First-principles data

With DFT-PBEsol, we obtain for HfAuIn [F-43m] a bulk modulus B0 of 126 GPa.

Calculations on CsMo3Te3 [P63/m] with r2SCAN+rVV10 yield a bulk modulus B0 of 32 GPa.

With r2SCAN+rVV10, we obtain for CaSr2F6 [I4/mmm, No. 139] a bulk modulus B0 of 82 GPa.

Calculations on AlAuPd [P-62m, No. 189] with r2SCAN+rVV10 yield a bulk modulus B0 of 162 GPa.

Calculations on distorted rutile MoO2 with DFT-r2SCAN yield a bulk modulus B0 of 279 GPa.

With r2SCAN+rVV10, we obtain for VCsTeO5 [P21/c, No. 14] a bulk modulus B0 of 27 GPa.

Calculations on Pt3SrO6 [Immm, No. 71] with DFT-r2SCAN yield a bulk modulus B0 of 189 GPa.

With DFT-r2SCAN, we obtain for NaRhSn [Pnma] a bulk modulus B0 of 74 GPa.

Calculations on Au21Ag2Ba4Cs2 [C2/m, No. 12] with r2SCAN+rVV10 yield a bulk modulus B0 of 46 GPa.

With DFT-r2SCAN, we obtain for CoScP [Pnma, No. 62] a bulk modulus B0 of 154 GPa.

With DFT-r2SCAN, we obtain for Hf3Sc2GeSe10 [P-1, No. 2] a bulk modulus B0 of 36 GPa.

With DFT-r2SCAN, we obtain for HfTa2Au [P4/nmm] a bulk modulus B0 of 173 GPa.

With DFT-r2SCAN, we obtain for RhNiW2B2 [Pmn21, No. 31] a bulk modulus B0 of 334 GPa.

Calculations on Ni2N [P4/mmm, No. 123] with DFT-r2SCAN yield a bulk modulus B0 of 248 GPa.

Calculations on BaLaPd4GeSi3 [P21/m] with DFT-PBEsol yield a bulk modulus B0 of 94 GPa.

With DFT-r2SCAN, we obtain for Ti3CO3 [P21/m, No. 11] a bulk modulus B0 of 167 GPa.

Calculations on Al6Be8Mg3Ge2N16 [P-3m1, No. 164] with DFT-r2SCAN yield a bulk modulus B0 of 186 GPa.

With r2SCAN+rVV10, we obtain for MoNb5Ag4O15F5 [P1, No. 1] a bulk modulus B0 of 78 GPa.

Calculations on Ag3TlF6 [P21/c, No. 14] with r2SCAN+rVV10 yield a bulk modulus B0 of 55 GPa.

With r2SCAN+rVV10, we obtain for Pt3Ba2 [Cmce, No. 64] a bulk modulus B0 of 82 GPa.

With r2SCAN+rVV10, we obtain for Ba3Ge4 [P-4m2, No. 115] a bulk modulus B0 of 33 GPa.

Calculations on SrCaNi2B2N2 [Pmma] with r2SCAN+rVV10 yield a bulk modulus B0 of 130 GPa.

With DFT-r2SCAN, we obtain for Ta36AuSi17C18 [P-6m2] a bulk modulus B0 of 236 GPa.

Calculations on CaRh4As2 [P42/mnm] with DFT-r2SCAN yield a bulk modulus B0 of 171 GPa.